O-site N dopant in amorphous InGaZnO (In/Ga/Zn = 1/1/2), O site, first coordination shell in the undefected structure: 2 Ga (1.86, 1.88 Å) + 1 Zn (1.99 Å)
functional: DFT-HSE06
remark: a learned potential made the glass; not checked against measurements, and a related check on crystals missed; a single hole may be bound too weakly; one site in one model
transition level below conduction band (0/-1): 0.79 eV
transition level above valence band (0/-1): 1.64 eV

nitrogen incorporated in place of oxygen in an amorphous Ga-Zn-O network (Ga-to-Zn ratio of 1 to 2), O site, original bond lengths 1.85 Å (Ga) and 1.97, 2.02, 2.12 Å (Zn)
functional: DFT-HSE06
remark: a learned potential made the glass; not checked against measurements, and a related check on crystals missed; a single hole may be bound too weakly; one site in one model
transition level below conduction band (+1/0): 1.60 eV
transition level below conduction band (0/-1): 0.74 eV
transition level above valence band (+1/0): 1.17 eV
transition level above valence band (0/-1): 2.03 eV